| compound | symmetry | case | method | result |
|---|---|---|---|---|
| cubic double perovskite Ba2GdRuO6 | - | - | r²SCAN | shear modulus μ 74 GPa; tensile modulus 190 GPa |
| ZnSc3N2 | P63/mmc | - | r²SCAN | cell volume per atom 14 A^3/atom |
| Hf2ZrO (hafnium zirconium oxide) | Cmmm | - | r²SCAN | K0 146 GPa |
| Nb2CAs MAX phase | - | (0001) facet | r²SCAN | surface energy per unit area 1.8 J/m² |